We ran r2SCAN+rVV10 on AuSbF2 (C2) and found that its formation energy is -1.64 eV per atom. We ran DFT (r2SCAN) on Ta2O4(CO3) (P21/c) and found that its net magnetic moment is 0.00 μB per atom.